First-principles data

According to r2SCAN+rVV10, Zn(0001) on MgSiN2(100) (β-NaFeO2 structure) has a separation between the metal and substrate slabs of 2.61 Å.

At the r2SCAN+rVV10 level, Ir(001) on NaF(001) (rock salt structure) shows a separation between the metal and substrate slabs of 2.28 Å.

At the r2SCAN+rVV10 level, a film of Pd(001) on MgF₂(100) shows a separation between the metal and substrate slabs of 2.36 Å.

According to r2SCAN+rVV10, a film of Ni(111) on CaMoO₄(112) has a separation between the metal and substrate slabs of 1.22 Å.